First-principles data

compound, symmetry, system, theory, cell volume per atom [Å³ per atom]
Rb4HCl3, Cmmm, at 4 GPa, r2SCAN meta-GGA, 28.9
orthorhombic Ta5Si, "Cmmm, No. 65", -, r2SCAN meta-GGA, 17.2
monoclinic TaTiMo10, "C2/m, No. 12", -, DFT (PBEsol), 15.5
monoclinic KLaTi2O6, "C2/m, No. 12", -1% uniaxial strain parallel to [010], DFT (PBEsol), 16.5